DFT results

crystal & space group & system & functional & result \\
\hline
Fe6GaGe & P4/mmm & - & r²SCAN & ε$_{2}$^inter(3 eV) 13; ε$_{2}$^inter(5 eV) 7.6 \\
Rb$_{2}$NaCmBr$_{6}$ & Fm$\bar{3}$m & - & r2SCAN+rVV10 & E$_{f}$ -1.98 eV/atom \\
UHIBr & R3m & - & r2SCAN+rVV10 shifted to the HSE06 gap & index of refraction at 589 nm for light polarized perpendicular to the c-axis 2.60; index of refraction along c at a wavelength of 589 nm 2.26 \\
Nb$_{2}$MoGe$_{6}$ (niobium molybdenum germanide) & C222 & - & r²SCAN & E$_{f}$ -0.23 eV/atom \\
MgRuSn & P4/nmm & 99Ru Mössbauer spectrum & r²SCAN & chemical isomer shift of Ru relative to ruthenium metal -0.54 mm/s; ruthenium nuclear quadrupole coupling e²Qq 0.35 mm/s; EFG tensor eigenvalue V$_{zz}$ for Ru 4.56 ×10²¹ V/m²; η$_{Q}$(Ru) 0.00 \\
CaRh$_{2}$GeSi & P4/nmm & - & r²SCAN & electron occupation of the 4d subshell per rhodium atom 8.5; barycentre of the filled part of the Rh 4d band referenced to the Fermi energy -3.14 eV; electron occupation of the 4s subshell per germanium atom 1.4; barycentre of the filled part of the Ge 4s band referenced to the Fermi energy -9.23 eV; electron occupation of the 4p subshell per germanium atom 2.9; barycentre of the filled part of the Ge 4p band referenced to the Fermi energy -3.69 eV \\
Pd$_{2}$CuP (palladium copper phosphide) & Pnma & - & r²SCAN & plasma energy 3.62 eV; rms Fermi velocity ⟨v_F²⟩^(1/2) 4.44 ×10⁵ m/s; interconnect figure of merit ρλ 18.0 ×10⁻¹⁶ Ω m²; ω$_{p}$,min 3.02 eV; ω$_{p}$,max 3.90 eV; ρ$_{0λ}$ along the best axis 16.0 ×10⁻¹⁶ Ω m² \\
BaAgNbS$_{4}$ (barium silver niobium sulfide) & P2$_{1}$/m & - & r2SCAN+rVV10 & electron density-of-states effective mass 4.2 m0; effective density of states in the conduction band at 300 K 2.2e+20 cm⁻³; energy separation between the two lowest conduction bands 0.00 eV; effective mass of holes 1.6 m0; density of states effective mass of holes 2.5 m0; N$_{V}$ (300 K) 9.7e+19 cm⁻³ \\
V5TcSi2 & P-4m2 & - & r²SCAN & ε$_{2}$^inter(3 eV) 25; ε$_{2}$^inter(5 eV) 9.3 \\
OsBr$_{2}$F$_{2}$ & Cmmm & - & HSE06 & computed energy band gap 2.46 eV \\
C$_{11}$H$_{15}$LaO$_{10}$ & P$\bar{1}$ & - & r2SCAN+rVV10 & average electron effective mass 8.60 m0 \\
C$_{4}$H$_{6}$ClN$_{3}$O$_{4}$ & P2$_{1}$/c & - & r2SCAN+rVV10 shifted to the HSE06 gap & real part of the refractive index at 589 nm with the electric field 30° off the a axis 1.69; refractive index along the b axis at 589 nm 1.72; n (λ = 589 nm, E at 12° to c) 1.82 \\